DFT results

LiGdAl2 (Fm-3m) by r2SCAN => highest magnetic moment on any atom 7.23 Bohr magnetons, saturation magnetization 0.00 T, absolute spin polarisation at the Fermi level 0.0 %, magnetic energy difference ΔE = E_other − EFM (lowest-energy other order) -55.7 meV per magnetic atom
LuO4Ru (P21/c) by r2SCAN => highest magnetic moment on any atom 1.41 Bohr magnetons, saturation magnetization 0.00 T, magnetic energy difference ΔE = E_other − EFM (lowest-energy other order) -66 meV per magnetic atom
Ce3Co8P6 (Amm2) by r2SCAN (remark: the magnetic order is undecided) => highest magnetic moment on any atom 1.77 Bohr magnetons, saturation magnetization 0.17 T, absolute spin polarisation at the Fermi level 32 %
Fe2GeO5 (I41/amd) by r2SCAN => highest magnetic moment on any atom 3.92 Bohr magnetons, saturation magnetization 0.00 T, magnetic energy difference ΔE = E_other − EFM (lowest-energy other order) -89 meV per magnetic atom
Fe2LiO6Ru (R3) by r2SCAN+rVV10 => highest magnetic moment on any atom 3.69 Bohr magnetons, saturation magnetization 0.83 T, magnetic energy difference ΔE = E_other − EFM (lowest-energy other order) 59 meV per magnetic atom
EuLiOSe (P4/nmm) by r2SCAN (remark: the magnetic order is undecided) => highest magnetic moment on any atom 6.04 Bohr magnetons, saturation magnetization 0.99 T, absolute spin polarisation at the Fermi level 89 %, magnetic energy difference ΔE = E_other − EFM (lowest-energy other order) 3 meV per magnetic atom
CoCuK2O4 (I-4) by r2SCAN => highest magnetic moment on any atom 2.82 Bohr magnetons, saturation magnetization 0.40 T, magnetic energy difference ΔE = E_other − EFM (lowest-energy other order) 66 meV per magnetic atom
U5N4S (R-3m) by r2SCAN (remark: the magnetic order is undecided) => highest magnetic moment on any atom 1.74 Bohr magnetons, saturation magnetization 0.18 T, absolute spin polarisation at the Fermi level 4 %, magnetic energy difference ΔE = E_other − EFM (lowest-energy other order) -21 meV per magnetic atom
Mn6Na5P6 (Cmm2) by r2SCAN => highest magnetic moment on any atom 3.62 Bohr magnetons, saturation magnetization 0.00 T, absolute spin polarisation at the Fermi level 0.0 %, magnetic energy difference ΔE = E_other − EFM (lowest-energy other order) -470 meV per magnetic atom
S11SeV6 (P31m) by r2SCAN+rVV10 (remark: the magnetic order is undecided) => highest magnetic moment on any atom 1.05 Bohr magnetons, saturation magnetization 0.22 T, magnetic energy difference ΔE = E_other − EFM (lowest-energy other order) 2 meV per magnetic atom
Fe3KO7Si (Cm) by r2SCAN => highest magnetic moment on any atom 3.58 Bohr magnetons, saturation magnetization 0.00 T
MoNbO6Sr2 (P4/mcc) by r2SCAN => highest magnetic moment on any atom 1.21 Bohr magnetons, saturation magnetization 0.00 T, magnetic energy difference ΔE = E_other − EFM (lowest-energy other order) -286 meV per magnetic atom